Simulation summary

formula; symmetry; method; electronic permittivity; ionic permittivity; refractive index; birefringence; reflectance below the gap; electronic polarisability [Å³ per formula unit]
tetragonal AuCuGa2Te4; I-4, tetragonal; r²SCAN and r²SCAN+rVV10; 13.4; 2.36; 3.66; 0.008; 0.326; 43.4